Calculated properties

Compound, Case, Method, Remark, "Infrared intensity (per cell, field normal to the surface) [km/mol]"
low-cristobalite SiO2(101) (single-silanol coverage: 4.9 nm⁻²), "band of the Si-O stretch of O bonded to Hf and Si (mixed with the Hf-O stretch of O bonded to Hf and Si; one mode per cell) at the reacting site before the step Hf-O-H* + Hf(NMe2)4 → Hf-O-Hf(NMe2)3* + HNMe2 (earlier: HfCl4 binds at O-H and loses Cl as HCl, then H2O replaces the grafted group's Cl with OH, releasing HCl (three times)), 1.6 nm² supercell", r²SCAN+rVV10, not checked against measurements, 370
clean (110) surface of molybdenum, "band of the antisymmetric C-H stretch of CH3 bonded to three Mo (one mode per cell) at the reacting site after the step Pt(MeCp)Me3 → Pt(MeCp)Me2* + Me*, 1.1 nm² supercell", rev-vdW-DF2, "not checked against measurements; other bonds also changed, which the equation doesn't show; the product may have lower forms", 0.0